Computed values

Formula	Symmetry	Case	Method	Remark	Energy of the lowest plasmon for the best-conducting or the mean polarisation [eV]
LiSb₄Te₇	P3̄m1	wavelength: 633, thickness: 10	r2SCAN+rVV10, for the best-conducting or the mean polarisation	above a zero of ε1 at 0.18 eV that is too damped to count	16.35
Zr3O	P6322	-	r2SCAN, for the best-conducting or the mean polarisation	above a zero of ε1 at 0.74 eV that is too damped to count	8.87
Ca₂LaCu₆	P6/mmm	-	r2SCAN, for the best-conducting or the mean polarisation	-	9.03
InNb₂O₆	C2/m	-	r2SCAN, for the best-conducting or the mean polarisation	above a zero of ε1 at 0.40 eV that is too damped to count	1.69
CaCuAl₄	Cmcm	-	r2SCAN+rVV10, for the best-conducting or the mean polarisation	-	14.37
Ti3AlO	Cmcm	-	r2SCAN, for the best-conducting or the mean polarisation	above a zero of ε1 at 1.33 eV that is too damped to count	16.27
Y₂AuSn	Amm2	-	r2SCAN, for the best-conducting or the mean polarisation	above a zero of ε1 at 1.31 eV that is too damped to count	12.91
TmCoGe₂	Cmcm	-	r2SCAN, for the best-conducting or the mean polarisation	above a zero of ε1 at 2.14 eV that is too damped to count	17.03
Ti₃MoGa₂	P3̄m1	-	r2SCAN, for the best-conducting or the mean polarisation	above a zero of ε1 at 0.29 eV that is too damped to count	18.03
Zr₅Si₃C	P6₃/mcm	-	r2SCAN, for the best-conducting or the mean polarisation	above a zero of ε1 at 1.00 eV that is too damped to count	17.62
Y₅Ge₃	P6₃/mcm	-	r2SCAN, for the best-conducting or the mean polarisation	above a zero of ε1 at 0.47 eV that is too damped to count	14.53
IrAl5	I4/mcm	wavelength: 633, thickness: 10	r2SCAN, for the best-conducting or the mean polarisation	above a zero of ε1 at 0.38 eV that is too damped to count	18.24